First-principles data

crystal & space group & system & theory & remark & principal value of A(⁶⁹Ga) closest to zero [MHz] & intermediate-magnitude principal value of the ⁶⁹Ga hyperfine tensor [MHz] & ⁶⁹Ga principal hyperfine coupling constant (largest in magnitude) [MHz] \\
\hline
wurtzite GaN & P63mc & Li on Ga's site next to S on N's site, charge 0, spin 1/2, about Cs symmetry, nucleus: Ga with 4 N at 1.94 to 1.95 Å, 3.52 Å from the atom with the most spin & HSE06 & the isotropic part lacks core polarization & -8.60 & -9.85 & -10.1 \\